Calculated properties

According to optB88-vdW, TaRu₅ in P-62m has a density of states within about 0.2 eV of the Fermi level of 1.086 states/eV per atom. According to PET-OMat-S (machine-learned potential), wurtzite magnesium selenide in P6₃mc has an energy relative to the NiAs type structure of -31.18 meV/atom. According to TASK, LiLuS₂ in P-3m1 has a hole mass (harmonic mean over directions) of 0.564 m_e. According to PET-MAD-S 1.6 (machine-learned potential), YHfNb₂Ge₂ in P4mm has an elastic constant C11 of 128.1 GPa, an elastic constant C12 of 142.8 GPa, an elastic constant C13 of 63.05 GPa, an elastic constant C33 of 195.9 GPa and an elastic constant C44 of 68.02 GPa.